AlOY3 (Pm-3m, no. 221), Lu substitutional on Y, sublattice concentration 1/24 by PBEsol -> substitution energy 0.19 eV
Si3U (Pm-3m, no. 221) by LDA+U+SOC -> DOS within ~0.4 eV of EF 0.896 states/eV per atom
Ni3Si (Pm-3m, no. 221), Be substitutional on Si, sublattice concentration 1/8 by HISS -> DOS within ~0.4 eV of EF 0.496 states/eV per atom
BaCuMgSe3 (Cmcm, no. 63), S substitutional on Se (4-fold site), sublattice concentration 1/18 by PBEsol -> DOS within ~0.4 eV of EF 0.607 states/eV per atom